GGA-PBEsol gives TiMoCSi in R3m, rhombohedral (pressure: 6 GPa) a volume of 12.4 Å³/atom.
MS2 predicts that CdPb2H6 in I4/mmm, tetragonal has a volume of 12.4 Å³/atom.
r2SCAN+rVV10 gives SnReTe4 in P2/m a volume of 28.2 Å³/atom.
GGA-PBEsol predicts that B20 chromium monogermanide in P213, cubic has a volume of 13.0 Å³/atom.
r2SCAN+D3(BJ)-ATM gives hexachlorobenzene (C6Cl6) a volume of 18.8 Å³/atom.
r²SCAN gives Zn2Au3Cu3Ba8 in P1, triclinic a volume of 34.0 Å³/atom.
r²SCAN gives LaNiAl in P-62m a volume of 20.0 Å³/atom.
AM05 gives InSc2Y2N5 in Immm, orthorhombic a volume of 12.8 Å³/atom.